According to r²SCAN+rVV10, Zn₃AsI₃ in Pm has an enthalpy of formation of -0.52 eV per atom.

According to r²SCAN+rVV10, Fr₄O₅At in I4 has an enthalpy of formation of -1.19 eV per atom.

According to r²SCAN+rVV10, ordered Cs₀.₅Rb₀.₅GdTe₂ in P-6m2 has an enthalpy of formation of -1.64 eV per atom.

According to r2SCAN, MoNi3Pt12 in P4/mmm has an enthalpy of formation of -0.14 eV per atom.

At the r2SCAN level, ordered Mg₀.₅Cd₀.₅NpO₄ in Cmmm shows an enthalpy of formation of -2.75 eV per atom.

According to r2SCAN, ordered Ba₀.₇₅Ca₀.₂₅Zn₂ in P3m1 has an enthalpy of formation of -0.18 eV per atom.

According to r2SCAN, LaY₂Ni intermetallic in Cmcm has an enthalpy of formation of -0.16 eV per atom.

At the r²SCAN+rVV10 level, Cs₃SnS₃ (cesium tin sulfide) in C2/c shows an enthalpy of formation of -1.27 eV per atom.

At the r2SCAN level, CaTiOsO6 in C2 shows an enthalpy of formation of -2.36 eV per atom.

At the r²SCAN+rVV10 level, Sc₂Br₃ (scandium bromide) in C2/m shows an enthalpy of formation of -1.62 eV per atom.

According to r²SCAN+rVV10, Cs₂CuNbS₄ (cesium copper niobium sulfide) in Fddd has an enthalpy of formation of -1.29 eV per atom.

At the r2SCAN level, Pm₂P₃N₇ in C2/c shows an enthalpy of formation of -1.24 eV per atom.

At the r2SCAN level, TiVSe₃ (titanium vanadium selenide) in R-3 shows an enthalpy of formation of -1.17 eV per atom.

At the r2SCAN level, Ti6IrGa3 in P21/m shows an enthalpy of formation of -0.53 eV per atom.

According to r²SCAN+rVV10, BaAlBrCl₄ in C2/m has an enthalpy of formation of -2.18 eV per atom.

At the r²SCAN+rVV10 level, C₁₄H₁₃Cl₂NO₂S in P-1 shows an enthalpy of formation of -0.16 eV per atom.

According to r2SCAN, SrCa2Ga2Al2 in R-3m has an enthalpy of formation of -0.37 eV per atom.

At the r2SCAN level, YAg₂Zn₂ intermetallic in C2/m shows an enthalpy of formation of -0.24 eV per atom.

According to r²SCAN+rVV10, Cs3Eu2Cl7 in I4/mmm has an enthalpy of formation of -2.57 eV per atom.

According to r²SCAN+rVV10, TlInGa2Br8 in I-4m2 has an enthalpy of formation of -0.91 eV per atom.

At the r2SCAN level, Ti₈PdAg₃ intermetallic in P4/mmm shows an enthalpy of formation of -0.14 eV per atom.

According to r2SCAN, GdHfF₇ (gadolinium hafnium fluoride) in P2₁ has an enthalpy of formation of -4.21 eV per atom.

At the r²SCAN+rVV10 level, Cs₃GaTe₄ (cesium gallium telluride) in Imm2 shows an enthalpy of formation of -0.90 eV per atom.

At the r2SCAN level, Ca₂Pt₆As (calcium platinum arsenide) in C2/m shows an enthalpy of formation of -0.77 eV per atom.

According to r2SCAN, ZrRh3Si2 in C2/m has an enthalpy of formation of -0.97 eV per atom.

According to r2SCAN, CaP₃ (calcium phosphide) in C2/m has an enthalpy of formation of -0.72 eV per atom.

At the r2SCAN level, Hf₄Ir₂In₅ intermetallic in P2/m shows an enthalpy of formation of -0.55 eV per atom.

At the r2SCAN level, Hf2Ti3Sn in Fmmm shows an enthalpy of formation of -0.17 eV per atom.

At the r2SCAN level, Rb2AgMg2F7 in I4/mmm shows an enthalpy of formation of -3.11 eV per atom.

According to r2SCAN, LaAu₅ intermetallic in F-43m has an enthalpy of formation of -0.53 eV per atom.

At the r2SCAN level, LaY₂MgN (lanthanum yttrium magnesium nitride) in P4/mmm shows an enthalpy of formation of -0.76 eV per atom.

According to r²SCAN+rVV10, Rb₄Ac₃NpTe₈ (rubidium actinium neptunium telluride) in R-3m has an enthalpy of formation of -1.67 eV per atom.